Q: What does HSE06 give for N on O's site next to Zn on Ga's site in InGaZnO4 (space group P2/m) (Ga and Zn ordered in rows, charge +1, spin 1/2, on the O site with 2 Ga and 2 Zn at a mean 1.99 Å, about Cs symmetry, nucleus: N with 1 O at 1.35 Å, 1 Ga at 1.88 Å and 2 Zn at 2.18 to 2.20 Å, part of the defect and with the most spin) (remark: this charge is never the stable one)?
A: The ¹⁴N isotropic hyperfine coupling constant is 21.2 MHz, the axial part b of the ¹⁴N hyperfine interaction (A∥ = a_iso + 2b) is 28.8 MHz, the ¹⁴N quadrupole coupling constant e²qQ/h is -5.03 MHz, the asymmetry of the EFG tensor is 0.78, the spin-up minus spin-down electron count in the atom's Voronoi cell is 0.538 electrons and the l = 0 projected spin population in the atom's PAW sphere is 0.014 electrons.

Q: What does ωB97M-V//ωB97X-D3(BJ) give for gaseous Rh(O2CH) (name: (formato)rhodium) (remark: a ground state's spin is unsure)?
A: The change in anion energy upon geometry optimization from the neutral structure is -0.11 eV.

Task: estimate the HSE06 result for Si on O's site in rutile TiO2 (space group P42/mnm) (remark: this charge state isn't settled).
Answer: nearest-neighbor Si-O distance (charge state +6) 1.62 Å and Si off-site displacement, q = +6 1.68 Å

Q: What does B2GP-PLYP-D3(BJ)//ωB97X-D3(BJ) give for the gas-phase dissociative electron attachment e⁻ + MeN=CH2 → H2CN⁻ + CH3 (parent molecule: N-methylmethanimine) (remark: not checked against measurements)?
A: The E_th (thermochemical, 0 K) is 2.53 eV.

Q: What does rev-vdW-DF2//r²SCAN+rVV10 give for the ligand transfer O* + SO2Cl2 → O-SO2Cl* + Cl*, which hands Cl to a top Hf atom (originally bonded to 5 O) on bare amorphous HfO2 (1.19 nm² cell) (remark: not checked against measurements; one patch of a glass that a learned potential made)?
A: The adsorption energy E_ads prior to reaction, with negative values for exothermic adsorption is -0.79 eV, the reaction energy ΔE_r from the isolated reactants to the product is -2.58 eV and the reaction energy relative to the separated reactants, at the most favorable site found is -3.38 eV.

Q: What does optB88-vdW//r²SCAN+rVV10 give for the reaction acetone → C3H5O* + H* (by C-H scission, on the surface's metal atoms) on clean TiN (100) facet (1.16 nm² supercell) (remark: r2SCAN+rVV10 missed its lab check on barriers)?
A: The ΔE‡ (from the adsorbed state) is 1.02 eV and the apparent activation energy relative to the separated reactants is -0.13 eV.

Task: estimate the r2SCAN result for a N-for-P substitution in zinc-blende InP (space group F-43m, #216) (defect charge of 0).
Answer: average Bader charge of 4 In atoms 2.2 Å from the defect center 0.96 e, average Bader charge of 11 P atoms 4.1 Å from the defect center -0.83 e and average Bader charge of 4 In atoms 4.9 Å from the defect center 0.82 e

Task: estimate the transition-state theory on rev-vdW-DF2//r²SCAN+rVV10 result for the reaction Mo(cht)(CO)3 → Mo(cht)(CO)2* + CO (Mo(cht)(CO)3 = tricarbonyl(cycloheptatriene)molybdenum) at a full inhibitor layer of acetic acid (bound by AcOH + OH* → C2H3O2* + H2O; 5.4 per nm²), less one molecule per cell, on amorphous Al2O3 with 7.2 OH per nm² (1.11 nm² cell, gas at 10 Pa) (remark: not checked against measurements; a spectator ligand has slipped on or left its metal; one patch of a glass that a learned potential made; the reference layer relaxed to a lower form; the slab has a lower form; with estimated vibrations).
Answer: log10 of the net turnover frequency in s⁻¹ at 150 °C, neglecting competing reactions -28.5, log10 of the net turnover frequency in s⁻¹ at 250 °C, neglecting competing reactions -23.5 and log10 of the net turnover frequency in s⁻¹ at 350 °C, neglecting competing reactions -20.0

Task: estimate the r²SCAN+rVV10 result for charge-compensated Sc-doped tetragonal ZrO₂ (P42/nmc) with Sc on 6.25% of cation sites and vacancies on 1.56% of O sites (on a (111) polar-phase template at +2% epitaxial strain, in its own energetically favored orientation, one Zr₃₀Sc₂O₆₃ quasirandom configuration) (remark: this method missed its lab check; the tetragonal cell is distorted, and is tetragonal only on average).
Answer: direction-averaged clamped-strain static permittivity 33.7, static relative permittivity perpendicular to the film plane, strain held fixed, 4-fold axis inclined about 55° to the normal 27.6, lowest principal static κ at fixed strain 19.8, intermediate principal clamped static permittivity ε^S 34.1 and highest principal static k value at fixed strain 47.1

Q: What does r²SCAN+rVV10 on r²SCAN geometries give for the recoil ejection of Si(NH2) from the surface of Si(100)-(2×1), with one NH2 and one H on each dimer, and every NH2 on the same side of the row (kick along the outward normal to the group Si(NH2) as a whole, which has 3 Si-Si bonds to the surface and whose Si lies 2.25 Å below the highest atom, 1.18 nm² cell at 0 K) (remark: the same calculation in r2SCAN missed its lab check on differences between elements' cohesive energies)?
A: The unrelaxed removal energy of neutral Si(NH₂) (all atoms fixed) is 6.41 eV.

Task: estimate the B2GP-PLYP-D3(BJ)//ωB97X-D3(BJ) result for the gas-phase dissociation 1,4-C6H4(NH2)2 → C6H7N2 (SMILES [NH]c1ccc(N)cc1) + H (parent molecule: 1,4-diaminobenzene) (remark: not checked against measurements; spin-contaminated).
Answer: bond dissociation energy at 0 K 3.74 eV

Task: estimate the PBE0-D3(BJ)/SMD//B3LYP-D4 result for the aqueous oxidation of the Si-Si bond of Si(OH)2F-SiH3 (a cluster model of silicon) by H2O2 (3 further explicit waters, etchant at 1 mol/L, multistep oxidation) (remark: this method missed its lab check).
Answer: G_rel of the reactant complex (RC) at 25 °C, with the infinitely separated reactants set to zero 11.2 kJ/mol, free energy ΔG of the reaction intermediate referenced to infinitely separated reactants (adduct, 25 °C) 49.9 kJ/mol, ΔG(TS2) vs. separated reactants (Si–O formation, Si–Si and O–O scission, H transfer, 25 °C) 66.4 kJ/mol and ΔG_PC relative to isolated reactants (T = 25 °C) -517.5 kJ/mol

Q: What does r²SCAN+rVV10 give for individual Fe atom on a free-standing 1H-WSe₂ membrane with a defect cut from its upper face by removing one W and three Se atoms bonded to it (adsorbed from below) (remark: this method missed its lab check)?
A: The height relative to the layer mid-plane (negative below) is -0.21 Å.

Task: estimate the transition-state theory on r²SCAN+rVV10 result for (benzene)(1,3-cyclohexadiene)ruthenium adsorbed on a full inhibitor layer of acetylacetone (enol) (bound by Hacac + NH2* → C5H7O2* + NH3; 3.4 per nm²), less one molecule per cell, on a-Si₃N₄ with an areal density of 4.3 per nm² for NH₂ and 4.3 per nm² for NH (1.16 nm² slab cell, gas phase at 10 Pa) (remark: not checked against measurements; one patch of a glass that a learned potential made; the slab has a lower form; with estimated vibrations).
Answer: log10 θ_eq of the intact molecule at 250 °C, neglecting reactions -8.2

Q: What does r2SCAN give for β-Ga₂O₃ (space group C2/m) doped with 1.6×10²¹ cm⁻³ Sn (4.17% substitution on the Ga sublattice) (periodic array of neutral dopants, site beside 6 O, at the undoped r2SCAN lattice, site symmetry m) (remark: not checked against measurements)?
A: The ⟨d_NN⟩ around Sn is 2.064 Å, the distance from Sn to its closest neighboring atom is 2.021 Å, the longest bond distance from Sn to its first coordination shell is 2.111 Å, the deviation of the tin position from the ideal site is 0.02 Å, the ⟨d_NN⟩ of the replaced atom in the pure host is 1.998 Å and the mean linear strain ε_lin if the fixed-cell constraint were released is 0.681 %.

Task: estimate the harmonic transition-state theory on r²SCAN+rVV10//rev-vdW-DF2 result for HCHO* dissociation to HCO* + H* on F/Ir(111) with 13.6 F atoms/nm² (surface cell area 1.03 nm²) (remark: the same calculation in rev-vdW-DF2 missed its lab check on clean surfaces' barriers).
Answer: log10 k_fwd (s⁻¹) at 200 °C 7.0, log10 k_fwd (s⁻¹) at 300 °C 7.9, log10 k_fwd (s⁻¹) at 400 °C 8.5 and log10 k_b (s⁻¹ per site, unit coverages) at 300 °C 4.4

Q: What does PBE0-D3(BJ)//ωB97X-D3(BJ) give for the gas-phase ion-pair formation e⁻ + InF3(NHMe2) → InF2(NHMe2)⁺ + F⁻ + e⁻ (remark: not checked against measurements)?
A: The E_th (thermochemical, 0 K) is 8.67 eV.

Q: What does r²SCAN+rVV10//rev-vdW-DF2 give for the tetragonal ZrAl₃ (101) surface (space group I4/mmm, #139) (outer planes as cut: Zr/Al/Al/Al at depths of 0.0/0.5/1.0/1.5 Å, axes: 4.0 × 4.0 × 17.3 Å) (remark: not checked against measurements)?
A: The surface energy (at mid-range chemical potentials) is 2.38 J m⁻².

Task: estimate the harmonic transition-state theory on optB88-vdW//rev-vdW-DF2 result for dissociation of adsorbed SiCl₃I into SiCl₂I* and Cl* on Si-terminated NiSi₂(111) (remark: the same calculation in rev-vdW-DF2 missed its lab check on barriers).
Answer: log10 k_fwd (s⁻¹) at 200 °C 4.1, log10 k_fwd (s⁻¹) at 300 °C 5.8, log10 k_fwd (s⁻¹) at 400 °C 7.0, log10 k_b (s⁻¹ per site, unit coverages) at 300 °C -4.3 and common logarithm of the reaction probability per molecule striking the surface from the gas at 300 °C -5.9

Task: estimate the HSE06-D3//r²SCAN+rVV10 result for CoCp2 adsorbed on bare monoclinic ZrO2(-111) (coverage 0.75 per nm², intact) (remark: not checked against measurements).
Answer: adsorption energy E_ads (negative = exothermic) -1.16 eV

Task: estimate the PBE0-D3(BJ)//ωB97X-D3(BJ) result for the electron-induced dipolar dissociation of gaseous C₂HF into F⁻ and C₂H⁺ (parent molecule: fluoroacetylene) (remark: not checked against measurements).
Answer: E_th (thermochemical, 0 K) 13.85 eV

Q: What does r2SCAN give for an O vacancy with added S near the interface of SiO2 on Si3N4 (within non-crystalline Si₃N₄, 0.2 Å from interface no. 1) (remark: one site in one model; not checked against measurements)?
A: The passivation reaction energy (negative if exothermic) exchanging atoms with orthorhombic S8 (Fermi level at mid-gap of amorphous Si3N4) is -1.45 eV and the H₂S passivation energy with H₂ as by-product, negative when exothermic, Fermi level mid-gap in amorphous Si₃N₄ is -1.17 eV.

Q: What does LAK give for Pt5CdAs (space group P4/mmm) (r2SCAN structure)?
A: The ρ₀λ product along a (constant mean free path approximation) is 15.5 ×10⁻¹⁶ Ω m², the ρλ along the c axis at constant λ is 16.5 ×10⁻¹⁶ Ω m² and the ρλ product (constant mean free path, from the direction-averaged conductivity) is 15.8 ×10⁻¹⁶ Ω m².

Q: What does rev-vdW-DF2 give for SiH2CH3 adsorbed on Cu(111)?
A: The q_Bader(ads) is 0.05 e, the work function shift on adsorption at 1 adsorbate per 0.9 nm² is -0.62 eV and the highest harmonic vibrational frequency of the adsorbate is 3034 cm-1.